First-principles data

compound	space group	system	method	remark	result	measured
low cristobalite (silicon dioxide)	-	neutral Si monovacancy, 24-atom supercell	PBE0@PBE	-	computed width of the largest electronic gap close to E$_F$ 3.492 eV; computed HOMO-LUMO gap 3.249 eV; net spin magnetization integrated over the cell 4 Bohr magnetons; largest atomic spin magnetic moment 0.571 Bohr magnetons	undoped SiO2 (phase not stated): band gap 9.0 eV (300 K)
Ti$_2$LaKO$_6$	I$\bar{4}$2m	(1 0 0) facet, 10.9-Å-thick slab	HSE03	-	computed bandgap energy 3.67 eV	-
Hf3ZrC2Si2	Pm	-	MACE-MPA-0 (machine-learned potential)	-	volume 14.3 Å^3/atom	-
gallium(III) arsenide (GaAs)	-	neutral Ga-on-As antisite, 32-atom supercell	DFT (r2SCAN)	doubtful: the moment doesn't fit the electron count, so bands are partly filled on this k-mesh	computed width of the largest electronic gap close to E$_F$ 0.550 eV; computed HOMO-LUMO gap 0.000 eV	undoped GaAs (sphalerite, F-43m): band gap 1.43 eV (at Γ)
Al$_3$Ga$_2$In$_3$P$_8$	Cm	-	DFT-PBEsol	-	heat of formation -0.37 eV per atom	-
Sn$_3$HfO$_8$	Cmmm	-	DFT-PBE	-	lattice constant a 6.836 Å; unit-cell parameter b 6.856 Å; unit-cell edge length c 6.482 Å; theoretical density 7.243 g/cm^3; average nearest-neighbor distance 2.091 Å; shortest interatomic distance d$_{min}$ 2.089 Å	-
Sb$_6$SSe$_4$Te$_4$	Cm	nanosheet, thickness of 2 layers	DFT (LDA)	doubtful	valence band maximum below the vacuum level 5.49 eV	-
ZnHg$_2$Te$_3$	-	film with its surfaces parallel to the (010) planes, ~13 Å thick ({110} of the parent cubic lattice), outermost Te replaced by Se	DFT (LDA)	-	valence band maximum below the vacuum level 5.19 eV	-
Li6AgZn	R-3m	neutral Ag-on-Zn antisite, 32-atom cell, from the pure elements	r2SCAN+SOC	doubtful: it includes the strain energy of another functional's geometry	formation enthalpy -0.14 eV	-
Ga2SbP	P-4m2	-	DFT (r2SCAN)	doubtful: it includes the strain energy of another functional's geometry	excess enthalpy over a mechanical mixture of F$\bar{4}$3m GaP and F$\bar{4}$3m GaSb 80.04 meV atom⁻¹	-
HfTeS$_2$	P2$_1$/m	neutral Te monovacancy, 32-atom supercell, referenced to the pure elements	PET-OMat-S (machine-learned potential)	doubtful: it includes the strain energy of another functional's geometry	formation enthalpy -0.45 eV	-
Sn$_2$AgPd$_2$	P3m1	neutral Pd monovacancy (next to 3 Ag, 3 Pd and 5 Sn), 30-atom supercell, referenced to the pure elements	rSCAN	doubtful: it includes the strain energy of another functional's geometry	formation enthalpy 0.70 eV	-
SnZrS$_4$	P2/m	-	PET-OMat-S+D3(BJ) (machine-learned potential)	-	lowest zone-centre optic mode frequency (negative when imaginary) 50.25 cm-1	-
PtSc$_2$Li	Fm$\bar{3}$m	-	DFT (LDA)	-	volume 16.8 Å^3/atom	-
NbTa$_3$Li$_4$O$_{12}$	R3	-	DFT-PBEsol	-	harmonic mean of the directional hole effective masses 3.823 m0; excess enthalpy over a mechanical mixture of R3c LiNbO$_3$ and R3c LiTaO$_3$ 1.197 meV atom⁻¹	-
Ti3Nb2CN4	Cm	neutral N vacancy (site 3 of 4), 30-atom cell	DFT (r2SCAN)	-	near-Fermi-level density of states (DOS, window half-width ≈ 0.4 eV) 0.390 states/eV per atom	-
In2AlGaP3As	Cm	-	GFN1-xTB (tight binding)	-	incompressibility 70 GPa	-
NiAl	R-3m	-	DFT-PBEsol	-	lattice constant a 4.047 Å; unit-cell edge length c 4.961 Å; theoretical density 6.065 g/cm^3; average nearest-neighbor distance 2.479 Å; Ni–neighbour distance averaged over the 8 closest atoms 2.479 Å	NiAl (Pm-3m): density 5.86 g/cm³
kappa-carbide AlFe$_3$C	-	-	DFT-PBEsol	doubtful	magnetic moment 0.31 μB per atom	-
manganese monosulfide (MnS)	I4/mmm	-	DFT (LDA)	-	computed bandgap energy 0.00 eV	-
chalcopyrite SnMgAs$_2$	I$\bar{4}$2d	(1 1 0) facet, 10.8-Å-thick slab	rSCAN	doubtful: it includes the strain energy of another functional's geometry	surface energy σ 0.66 J/m^2	-
Li$_2$Ge$_2$TaNbO$_{10}$	P2$_1$/m	-	SevenNet-l3i5 (machine-learned potential)	-	shear modulus (VRH average) 45.17 GPa; Young's modulus E in the Hill approximation 117.0 GPa; largest normal-mode wavenumber at the simulation cell's Brillouin-zone center 910.4 cm-1; excess enthalpy over a mechanical mixture of Pnma LiGeNbO$_5$ and Pnma LiGeTaO$_5$ 1.260 meV atom⁻¹	-
Al$_6$Cu	C2/m	-	MACE-MPA-0 (machine-learned potential)	-	volume 15.7 Å^3/atom	-
germanium oxide (GeO$_2$)	C2/m	vanadium substitutional on Ge (5-fold site), site fraction 1/12	RPBE	doubtful: it includes the strain energy of another functional's geometry	energy of substitution -3.56 eV	-
CoFe$_3$	Cmmm	(0 1 0) facet, 6.0-Å-thick slab	DFT-PBE	-	surface energy σ 2.37 J/m^2	-
MgZnO2	R3m	(11-20) surface, 9.7 Å film	DFT-PBEsol	-	valence band maximum below the vacuum level 5.56 eV	-
GeSiO$_4$	P2$_1$/c	(0 0 1) facet, 9.4-Å-thick slab	PBE+D3	-	valence band maximum below the vacuum level 7.14 eV	-
GaSc$_2$N$_3$	Cmc2$_1$	Cd substitutional on Sc, site fraction 1/12	r2SCAN+SOC	doubtful: it includes the strain energy of another functional's geometry	energy of substitution 6.01 eV	-
SnTi$_3$Se$_8$	-	neutral Sn-on-Se antisite (next to 1 Sn and 2 Ti) in a sheet, 36-atom supercell, referenced to the pure elements	DFT-PBE	doubtful: it includes the strain energy of another functional's geometry	formation enthalpy 1.05 eV	-
NiHf$_6$Sb$_2$	P31m	-	DFT-PBE	-	lattice constant a 7.715 Å; unit-cell edge length c 3.631 Å	-
W$_4$S$_7$Te	Cm	-	PBE+D3(BJ)	-	heat of formation -0.82 eV per atom	-
Sn$_2$ZnNi	P$\bar{3}$m1	(11$\bar{2}$0) facet, 6.2-Å-thick slab	DFT (LDA)	doubtful: it includes the strain energy of another functional's geometry	surface energy σ 1.13 J/m^2	-